Computed values

Be₄CdTe₅ (space group I4̄m2, tetragonal) was studied in r2SCAN+rVV10, where its shear modulus equals 32 GPa and its tensile modulus equals 81 GPa.

Within r2SCAN, Nb₂Hf₃B₆ (space group Cmmm, orthorhombic) is found to have a shear modulus of 202 GPa and a tensile modulus of 472 GPa.

VSc₈N₆ (space group R3̄, rhombohedral) was studied in r2SCAN+rVV10, where its shear modulus equals 75 GPa and its tensile modulus equals 189 GPa.

Within r2SCAN+rVV10, lithium scandium bromide (space group C2, monoclinic) is found to have a shear modulus of 14 GPa and a tensile modulus of 34 GPa.

Ba4GaTaO8 (space group Cmmm) was studied in r2SCAN, where its shear modulus equals 50 GPa and its tensile modulus equals 130 GPa.

LiHfNi4 (space group F-43m) was studied in r2SCAN+rVV10, where its shear modulus equals 82 GPa and its tensile modulus equals 213 GPa.

Within r2SCAN, Y2Ge2O7 (space group P43212) is found to have a shear modulus of 61 GPa and a tensile modulus of 161 GPa.

Within r2SCAN, Sc4SnO (space group C2/c) is found to have a shear modulus of 42 GPa and a tensile modulus of 108 GPa.

MgGeTeO₆ (space group P312, trigonal) was studied in r2SCAN, where its shear modulus equals 79 GPa and its tensile modulus equals 199 GPa.

Within r2SCAN, NiSi₂₆C₂₇ (space group F4̄3m, cubic) is found to have a shear modulus of 176 GPa and a tensile modulus of 420 GPa.

Within r2SCAN+rVV10, Zn₂AgBO₄ (space group Pmn2₁, orthorhombic) is found to have a shear modulus of 52 GPa and a tensile modulus of 140 GPa.

Within PBEsol, ZnIr₂Ca₂ (space group Immm, orthorhombic) is found to have a shear modulus of 40 GPa and a tensile modulus of 107 GPa.

SnGaLa (space group Cmcm, orthorhombic) was studied in r2SCAN+rVV10, where its shear modulus equals 18 GPa and its tensile modulus equals 48 GPa.

MgRb₂Cl₄ (space group I4/mmm, tetragonal) was studied in r2SCAN, where its shear modulus equals 11 GPa and its tensile modulus equals 29 GPa.

Y₅P₄S (space group I4/mmm, tetragonal) was studied in r2SCAN+rVV10, where its shear modulus equals 67 GPa and its tensile modulus equals 162 GPa.

GaIn₂Sb₃ (space group I4̄m2, tetragonal) was studied in r2SCAN+rVV10, where its shear modulus equals 25 GPa and its tensile modulus equals 65 GPa.